First-principles data

Formula  Space group  System  Functional  Remark  Result
CO2 adsorbed on bare TiN(111), ending in Ti  -  coverage 1.08 per nm², intact  rev-vdW-DF2  the program warned about an electronic state; at best metastable, as a reacted form is lower in r2SCAN+rVV10  shortest bond from adsorbate C to surface Ti 2.13 Å
gas-phase EI fragmentation pathway Sc(SH)3 + e⁻ → [Sc(SH)2]⁺ + SH + 2e⁻  -  -  r2SCAN-D4//ωB97X-D3(BJ)  not checked against measurements  thermochemical threshold energy at 0 K 10.53 eV
gas-phase reaction GaH2Me → GaH + CH4  -  -  r2SCAN-D4//PBE0-D3(BJ)  not checked against measurements  reaction enthalpy at 298 K 60.1 kJ/mol
H-covered Si(001)-2×1, strained by −1.5% in its plane  -  reaction SiH2(g) + H* → SiH3* (insertion in a surface bond) at a surface Si atom, 2.29 nm² cell  RPBE//r2SCAN+rVV10  not checked against measurements; a structure isn't fully relaxed  reaction energy (from the separated reactants to the product) -2.46 eV
single Ge adatom on bare Ge(100), with buckled dimers (p(2×2))  -  -  transition-state theory on HSE06//r2SCAN+rVV10  the same calculation in r2SCAN+rVV10 missed its lab check on barriers; the prefactor is assumed, and may be tenfold off  rate per path of hopping in the second easiest direction (25 °C) 5.8e-08 s⁻¹; rate per path of hopping in the second easiest direction (100 °C) 0.00077 s⁻¹; rate per path of hopping in the second easiest direction (250 °C) 42 s⁻¹; rate per path of hopping in the second easiest direction (400 °C) 19000 s⁻¹
β-Si3N4(0001) slab terminated by 6.0 NH2 and 6.0 NH per square nanometer of surface  -  O atom (in C9H21O3Ti; bonded to C and Ti; one of 3 alike) of the adsorbed product of the step N-H* + Ti(OiPr)4 → N-Ti(OiPr)3* + iPrOH, 0.67 nm⁻² coverage  PBEsol ΔSCF on r2SCAN+rVV10 geometries  its lab check passed, but had no case like this; the product may have lower forms  core-level O 1s binding energy (from the vacuum level of the adsorbate-free surface, calibrated to one measured line) 535.51 eV
the gas-phase dissociative electron attachment e⁻ + SnCl2(OH)2 → SnCl2(OH) + OH⁻  -  -  PBE0-D3(BJ)//ωB97X-D3(BJ)  not checked against measurements  thermochemical threshold energy at 0 K 1.91 eV
GeO2 glass  -  reaction Ge-O + H2O → Ge-OH + H-O of one molecule with one Ge-O bond, reaction at the bond whose TS lies lowest of those examined  PBE0-D3(BJ) on r2SCAN+rVV10 geometries  barely checked against measurements; a learned potential made the glass; probably about 0.2 eV too low, to judge by coupled cluster on molecules  activation barrier (from the molecule's lowest state beside the bond) 0.59 eV
hydroxylated α-Al2O3(0001), with 15.3 bridging OH per nm²  -  reaction O-H* + SiCl4 → O-SiCl3* + HCl (first ligand exchange), 1.37 nm² cell  transition-state theory on r2SCAN+rVV10  this method missed its lab check on barriers  log10 of the rate constant of crossing the barrier in s⁻¹ (from the adsorbed state, 300 °C) 5.0; log10 of the rate constant of crossing the barrier in s⁻¹ (from the adsorbed state, 400 °C) 6.0
Ru  P6_3/mmc  Ti replacing Ru at the I1 fault, (0001) plane,  PBEsol on r2SCAN geometries  not checked against measurements  segregation energy (on the site nearest the fault plane, negative if bound) -0.157 eV
monoclinic (P21/c) HfO2 with In on 12.5% of the cation sites and Ta on 12.5% of the cation sites  -  stress-free, one quasi-random Hf24In4Ta4O64 cell  r2SCAN+rVV10  not checked against measurements  mean optical permittivity 4.68
wurtzite GaN with Be on 16.7% of the cation sites and Sn on 16.7% of the cation sites  -  stress-free, one quasi-random Ga32Be8Sn8N48 cell  r2SCAN+rVV10  -  volume per cation site 22.51 Å³; c/a ratio 1.624; mean internal parameter u 0.3774
InGaZnO4 (amorphous, quench rate = 270 K/ps)  -  O atom (bonded to 1 In and 3 Zn; 2.65 Å from the defect) at interstitial H (charge +1; as a hydroxyl; nearest metals Zn at 2.4 Å, Zn at 2.5 Å, Ga at 2.6 Å, In at 2.8 Å and Zn at 2.8 Å)  HSE06 on r2SCAN geometries  such values missed their lab check; a learned potential made the glass; includes a lasting rearrangement of the glass  quadrupole coupling C_Q of ¹⁷O -3.86 MHz
Ag2SrGe2  I4/mmm  -  r2SCAN + spin-orbit coupling  not checked against measurements  Fermi surface area summed over both spins 19.2 Å⁻²; mean Fermi velocity 9.10 ×10⁵ m/s; density of states at the Fermi level 0.291 states/(eV atom)
Σ77 (645)[11-2] symmetric tilt grain boundary in CsCl-type NiAl  -  -  PBEsol + Landauer transport  the same calculation in r2SCAN missed its lab check on pure metals' clean boundaries; a lower structure may exist  specific resistance 0.626 fΩ m²; mean electron reflection probability 40.2 %; Landauer conductance per area 0.6428 ×10¹⁵ S/m²
Rh_4 cluster adsorbed on Pt(111)  -  most stable isomer not lying flat on the surface  r2SCAN+rVV10  the program warned about an electronic state; its magnetic state differs between methods  shortest Rh-Rh distance within the cluster 2.45 Å; shortest distance to a surface Pt atom 2.59 Å; net Bader charge on the cluster 0.62 e; net Hirshfeld spin moment on the cluster 5.8 μB; adhesion energy against the free cluster frozen in this shape (positive if bound) 8.75 eV
fluorine incorporated in place of oxygen in an amorphous In-Ga-O network (In-to-Ga ratio of 2 to 1)  -  O site originally coordinated by Ga (1.84 Å) and two In (2.11 and 2.20 Å)  r²SCAN  a learned potential made the glass; not checked against measurements; one site in one model  transition level below conduction band (+1/-1) -1.14 eV
amorphous SiO2 film surface with an areal OH density of 4.1/nm²  -  bis(cyclopentadienyl)dimethylhafnium adsorbed on a full inhibitor layer of (dimethylamino)trimethylsilane (bound by SiMe3(NMe2) + H* → SiC3H9* + C2H7N; 2.8 per nm²), 1.45 nm² surface unit cell  transition-state theory on ωB97M-V//r2SCAN+rVV10  not checked against measurements; one patch of a glass that a learned potential made; the slab has a lower form; with estimated vibrations  log10 of the rate constant of molecular desorption in s⁻¹ (150 °C) 10.7; log10 of the rate constant of molecular desorption in s⁻¹ (250 °C) 12.1; log10 of the rate constant of molecular desorption in s⁻¹ (350 °C) 13.0
rutile-structured TiO2  -  (100) film at -2% biaxial strain, space group Pnnm, the ideal rutile cell's axes  PBEsol  the same calculation in r2SCAN+rVV10 missed its lab check; r2SCAN+rVV10 missed a lab check of how strain shifts anatase's soft mode; undoped rutile TiO2 comes out much too soft  soft-mode frequency along a 101 cm-1; soft-mode frequency along b 132 cm-1; soft-mode frequency along c 128 cm-1; soft-mode share of the ionic permittivity along a 0.99; soft-mode share of the ionic permittivity along b 0.97; soft-mode share of the ionic permittivity along c 1
H at an interstitial site in amorphous In-Ga-Zn oxide (In:Ga:Zn = 2:2:1 at. ratio)  -  charge -1, H coordinated by Ga at 1.67 Å and Zn at 1.68 Å, nearest-neighbour O of H at 2.42 Å  r²SCAN  a learned potential made the glass; this method's wavenumbers just missed their lab check  highest harmonic wavenumber of H 1672 cm-1; Bader charge of H -0.46 e
CdTe  F-43m  under uniaxial tension along [100], all other stress components relaxed  r²SCAN  -  distance between the Cd-Te neighbours that the load stretches most (at 0% tensile strain) 2.838 Å; distance between the Cd-Te neighbours that the load stretches most (at 1% tensile strain) 2.840 Å; distance between the Cd-Te neighbours that the load stretches most (at 2.5% tensile strain) 2.843 Å; distance between the Cd-Te neighbours that the load stretches most (at 5% tensile strain) 2.850 Å; distance between the Cd-Te neighbours that the load stretches most (at 7.5% tensile strain) 2.858 Å; distance between the Cd-Te neighbours that the load stretches most (at 10% tensile strain) 2.868 Å
anation of aqueous [CrF3(H2O)3] by F⁻ to give [CrF4(H2O)2]⁻ and H2O  -  -  LC-ωPBE-D3(BJ)/SMD//B3LYP-D4 with no outer waters  the same calculation in ωB97M-V/SMD missed its lab check; the method's mean absolute error on like measurements is 8.8 log units; a structure keeps a stray imaginary mode  log10 of the binding constant at 25 °C 14.6
non-crystalline In–Ga–Zn oxide with [In]:[Ga]:[Zn] = 1:1:2  -  Zn atom (bonded to 4 O; 3.85 Å from the defect) at interstitial H (charge -1; as H on metal; nearest metals Zn at 1.7 Å, Zn at 1.7 Å, Ga at 2.5 Å, Zn at 3.0 Å and Ga at 3.2 Å)  r²SCAN  not checked against measurements; a learned potential made the glass; usually not the lowest form at this charge; without the cell's charged background, about 0.2 eV higher per unit of positive charge; with the core hole its sign may differ  initial-state Zn 1s binding-energy shift (relative to its element's mean in the defect-free film) 0.10 eV; initial-state Zn 1s binding-energy shift (relative to the same atom without the defect) -0.09 eV
2H-AlN  -  carbon interstitial, charge +3, spin 1/2, about C3v symmetry, nucleus: Al with 4 N at 1.81 to 1.94 Å and 1 C at 2.24 Å, 2.24 Å from the atom with the most spin, mean of 3 alike  r2SCAN on HSE06 geometries  this charge is never the stable one; a lower, rearranged state exists; the sign means little, as η is near 1  quadrupole coupling eQVzz/h of ²⁷Al -13.8 MHz